Calculated properties

## ZrTa2Rh (No. 99)
r2SCAN meta-GGA results
remark: metallic, and in good metals electrons carry most of the heat
bulk over shear modulus: 3.07
longitudinal sound speed: 4.55 km/s
transverse sound speed: 2.17 km/s
mean sound speed: 2.44 km/s
Debye temperature: 278 K
minimum lattice thermal conductivity: 0.73 W/(m K)

## Ti2TeSe3 (Pm)
r²SCAN+rVV10 results
remark: metallic, and in good metals electrons carry most of the heat
bulk over shear modulus: 1.50
longitudinal sound speed: 3.40 km/s
transverse sound speed: 2.02 km/s
mean sound speed: 2.24 km/s
Debye temperature: 232 K
minimum lattice thermal conductivity: 0.50 W/(m K)

## La4SnBi2Se (No. 10)
r²SCAN+rVV10 results
remark: metallic, and in good metals electrons carry most of the heat
bulk over shear modulus: 1.78
longitudinal sound speed: 3.68 km/s
transverse sound speed: 2.08 km/s
mean sound speed: 2.32 km/s
Debye temperature: 212 K
minimum lattice thermal conductivity: 0.41 W/(m K)

## Ag2ZnGeTe4 (No. 121)
r²SCAN+rVV10 results
bulk over shear modulus: 3.17
longitudinal sound speed: 3.40 km/s
transverse sound speed: 1.60 km/s
mean sound speed: 1.80 km/s
Debye temperature: 173 K
minimum lattice thermal conductivity: 0.38 W/(m K)